Computed values

HSE06 on r2SCAN geometries gives an O atom (bonded to 1 Ga and 3 Zn; 2.64 Å from the defect) at interstitial H (charge -1; as H on metal; nearest metals Zn at 1.7 Å, Zn at 1.7 Å, Ga at 2.2 Å, In at 2.8 Å and In at 3.0 Å) in a-InGaZnO4 (remark: such values missed their lab check; a learned potential made the glass; usually not the lowest form at this charge) a nuclear quadrupole coupling constant C_Q of ¹⁷O of 2.37 MHz.